Calculated properties

According to LDA, NiSi in C2/m has an average DOS within approximately ±0.2 eV of the Fermi level of 0.395 states/eV per atom and a mean magnitude of the group velocity on the Fermi surface of 7.867 10⁵ m/s. At the HSE06 level, In₂AlGaP₂Sb₂ in Cm ((010) in-plane biaxial strain of -0.8%) shows a lattice parameter a of 14.04 Å, a unit cell dimension b of 4.257 Å, a unit-cell parameter c of 7.295 Å, a calculated density of 4.888 g/cm3, an average distance from each atom to its closest neighbor of 2.496 Å and a d_min(Sb–first shell) of 2.630 Å. At the r²SCAN level, PbO in Imm2 shows a lattice parameter a of 3.572 Å, a unit cell dimension b of 13.87 Å, a unit-cell parameter c of 4.843 Å, a calculated density of 9.271 g/cm3, an average distance from each atom to its closest neighbor of 2.271 Å and a d_min(Pb–first shell) of 2.242 Å. Experiment gives PbO (phase not stated) a density of 9.53 g/cm³ (specific gravity; yellow lead oxide, sold as litharge). According to PBEsol, VFe₅ in P2/m (remark: doubtful) has a theoretical energy band gap of 0.0 eV. At the r²SCAN+SOC level, In₂AlGaS₄ in Cm ((010) in-plane biaxial strain of +1%) shows a theoretical energy band gap of 1.3 eV. At the PBEsol level, Hf2CdC in R3m shows a wavenumber of the lowest-lying optical phonon at the Brillouin zone centre (negative if imaginary) of 67.83 cm-1. According to PET-MAD-S 1.6 (machine-learned potential), PbCdSe2 in P4/nmm has a wavenumber of the lowest-lying optical phonon at the Brillouin zone centre (negative if imaginary) of -40.59 cm-1. At the SCAN level, Cu₂MnSiSe₄ in I4̄2m shows a largest local magnetic moment (spin contribution) of 4.397 Bohr magnetons. At the PBEsol level, LiYSeTe in P3m1 shows a theoretical energy band gap of 1.6 eV. According to r²SCAN+SOC, NbRu2Mo3 in Amm2 has a V/N of 15 Å³ per atom. At the r²SCAN level, MgTiCuZn in F4̄3m (5 GPa) shows a wavenumber of the lowest-lying optical phonon at the Brillouin zone centre (negative if imaginary) of 139.8 cm-1. At the PET-MAD-S 1.6 (machine-learned potential) level, V₂Al in Cmcm shows a wavenumber of the lowest-lying optical phonon at the Brillouin zone centre (negative if imaginary) of 158.9 cm-1. At the PBEsol level, Nb₃Ru₆MnFe₂ in Immm shows a bulk elastic modulus of 242 GPa. At the PBEsol level, ScAgCd₂ in Fm3̄m ((111) in-plane biaxial strain of +1.6%, no out-of-plane cell relaxation) (remark: without LO-TO splitting) shows a highest optical phonon frequency at Γ of 207 cm-1. According to HSEsol, KIF₂ in P6₃/mmc ((101̄0) in-plane biaxial strain of -3%) has a theoretical lowest direct band-gap energy E_dir of 2.882 eV, a ΔE vs. the undeformed cell of 4.715 meV atom⁻¹ and a direction-averaged in-plane stress σip (positive for tension) of -1.015 GPa. At the HSE06 level, CsCl-type FeSi (remark: doubtful) shows an average DOS within approximately ±0.2 eV of the Fermi level of 0.040 states/eV per atom. At the revTPSS level, Rb₂Cs₂OBr₂ in I4/mmm shows a V/N of 42 Å³ per atom. According to PBEsol, TiMoInC in P6̄m2 has an average DOS within approximately ±0.2 eV of the Fermi level of 0.486 states/eV per atom, a Voigt–Reuss–Hill shear modulus of 105.9 GPa, a VRH-averaged elastic modulus E of 262.1 GPa, a C11 of 315.6 GPa, a C12 of 88.73 GPa and a C13 of 100.2 GPa. At the LDA (VWN) level, cubic SiP₂ shows a theoretical energy band gap of 0.0 eV. In the lab, SiP2 (phase not stated) shows a band gap of 2.0 eV. At the r²SCAN level, Au₂MgSiTe₄ in I4̄ shows a calculated density of 6.510 g/cm3, an average distance from each atom to its closest neighbor of 2.632 Å, a lattice parameter a of 6.259 Å, a unit-cell parameter c of 12.46 Å and an average distance from the Mg site to its 4 nearest neighbors of 2.789 Å. According to r²SCAN, Hf2TaNbGe2 in Immm (+1.5% shear strain between [001] and [010]) has an average DOS within approximately ±0.2 eV of the Fermi level of 0.404 states/eV per atom, a ΔE vs. the undeformed cell of 1.065 meV atom⁻¹ and a τ_shear of 1.244 GPa. According to PET-OMat-S+D3(BJ) (machine-learned potential), 3R-InSe (3 GPa) has a wavenumber of the lowest-lying optical phonon at the Brillouin zone centre (negative if imaginary) of 45.76 cm-1. At the MACE-MPA-0 (machine-learned potential) level, FeCo₂PdN in P4/mmm (sheared by +1.12% between the [110] and [001] axes) shows a wavenumber of the lowest-lying optical phonon at the Brillouin zone centre (negative if imaginary) of 86.13 cm-1. At the HSE12s level, GaMoO₄F in P4/nmm shows an elastic Debye temperature θD of 474.9 K.